Computed values

At the PBEsol level, CdGa4P4S (R3m) shows a stiffness matrix element C13 of 42.07 GPa, a stiffness matrix element C33 of 164.2 GPa, a stiffness matrix element C44 of 36.53 GPa, a polycrystalline Poisson's ratio ν (Hill average) of 0.269, a polycrystalline longitudinal elastic wave velocity vl of 5.623 km/s and a transverse wave speed cT in a polycrystalline solid of 3.159 km/s.

At the SevenNet-l3i5 (machine-learned potential) level, Sr2IrGaN (P4/mmm) shows a Voigt–Reuss–Hill shear modulus of 28.07 GPa, a Hill-averaged Young's modulus of 73.61 GPa, a stiffness matrix element C11 of 84.10 GPa, a stiffness matrix element C12 of 20.20 GPa, a stiffness matrix element C13 of 49.50 GPa and a stiffness matrix element C33 of 294.5 GPa.

According to r²SCAN, orthorhombic ZnHgBeS3 (Imm2, orthorhombic) (ε_biax = -0.75% in the (100) plane) has a total (electronic + ionic) dielectric constant of 14.

At the SevenNet-l3i5 (machine-learned potential) level, orthorhombic Al4InP3As2 (Imm2, orthorhombic) (ε_biax = -2.4% in the (001) plane) (remark: without LO-TO splitting) shows a top zone-centre optical mode of 433 cm^-1.

At the MN12-L level, trigonal Al3CuTi4 (P3m1, trigonal) shows a density of states N(E) averaged over approximately EF ± 0.2 eV of 0.761 states/eV per atom.

At the r²SCAN level, Sr3Sc2Li2O5Se2 (I4/mmm) shows an electron effective mass m* of 0.47 m_0.

According to TM, In2NAs (P3m1) has a density of states N(E) averaged over approximately EF ± 0.2 eV of 0.180 states/eV per atom and a mean carrier speed at the Fermi energy of 3.652 10⁵ m/s.

At the PET-OMAD-S (machine-learned potential) level, rhombohedral Pd5Pt3 (R-3m, rhombohedral) shows a K0 of 232 GPa.

At the r²SCAN level, monoclinic In4BAsP2Sb2 (Cm, monoclinic) shows a crystal density of 5.392 g/cm^3, a mean nearest-neighbour (NN) spacing of 2.410 Å, an a-axis length of 13.93 Å, a lattice parameter b of 4.177 Å, a c lattice constant of 10.24 Å and a cell angle beta (conventional cell) of 118.4 °.

According to r2SCAN+rVV10, rhombohedral Zn3Cd2SSe4 (R3m, rhombohedral) (ε_biax = -4.5% in the (11-20) plane) has a volume of 23 A^3/atom.

According to PBEsol, monoclinic Al2Au2SSe3 (C2, monoclinic) has a Voigt–Reuss–Hill shear modulus of 13.66 GPa, a Hill-averaged Young's modulus of 36.83 GPa, a polycrystalline Poisson's ratio ν (Hill average) of 0.348, a polycrystalline longitudinal elastic wave velocity vl of 2.968 km/s and a transverse wave speed cT in a polycrystalline solid of 1.434 km/s.

According to PET-OMAD-S (machine-learned potential), tetragonal Rh2LaSiAs (I4mm, tetragonal) has a stiffness matrix element C44 of 79.42 GPa, a polycrystalline Poisson's ratio ν (Hill average) of 0.277, a polycrystalline longitudinal elastic wave velocity vl of 5.175 km/s, a transverse wave speed cT in a polycrystalline solid of 2.875 km/s and an elastic-constant Debye temperature TD of 367.1 K.